Calculated properties

crystal; space group; case; theory; surface energy [J/m2]
CrTc2C2(10-12) slab; P63/mmc; non-spin-polarized; GGA-PBEsol; 3.58
InSb3O6(011) slab; P21; -; r2SCAN+rVV10; 0.39
TiPtPb(111) slab; F-43m; -; r²SCAN; 1.41
CsCl-type CaPd(221) slab; -; -; r²SCAN; 0.88
MgHf3CN3(100) slab; Pm-3m; -; r²SCAN; 1.63
willemite-type zinc germanate(10-10) slab; -; -; r²SCAN; 1.12
Ca122(01-11) slab; P-3m1; -; r²SCAN; 0.48
copper(II) sulfide(110) slab; F-43m; -; r²SCAN; 0.59
Na6Cd9TiSn2O18; C2; (13-4) surface; r²SCAN; 0.72
Ac2Ge2O7(101) slab; P21/c; -; r²SCAN; 0.87
PtSbAs(100) slab; Pca21; -; r²SCAN; 1.00
Cs4Te3S3(11-3) slab; P21; -; r2SCAN+rVV10; 0.31